Computed values

Task: estimate the DFT (r2SCAN) result for B6 C3 Pa2 Sc1 (P6/mmm, No. 191).
Answer: Im ε_inter at ħω = 0.5 eV 46, Im ε_inter at ħω = 0.75 eV 30, Im ε_inter at ħω = 1 eV 21, Im ε_inter at ħω = 1.25 eV 17, Im ε_inter at ħω = 1.5 eV 15 and Im ε_inter at ħω = 2 eV 17

Task: estimate the DFT (r2SCAN) result for Cu1 In4 Mg5 (P4/mmm, No. 123).
Answer: Im ε_inter at ħω = 3 eV 6.5 and Im ε_inter at ħω = 5 eV 1.4